Simulation summary

formula; symmetry; system; theory; remark; result
alpha-Al2O3; R-3c; Sc on Al's site; r2SCAN meta-GGA; -; "net atomic charge of Sc from Bader analysis, defect charge state 0 2.08 e; net atomic charge of Sc from Bader analysis, defect charge state -1 1.56 e"
ScF3(100) at its fivefold site; -; top Sc atom (originally bonded to 5 F) carrying 2 NH3, 1.62 nm² cell; r2SCAN+rVV10; a state may be metastable; "Bader charge q of the scandium atom 2.25 e; summed ligand Bader charge 0.17 e; outward relaxation of the Sc atom 0.26 Å; shortest Sc-surface bond distance, d_min 2.06 Å; residual coordination number of the Sc atom to the surface 5"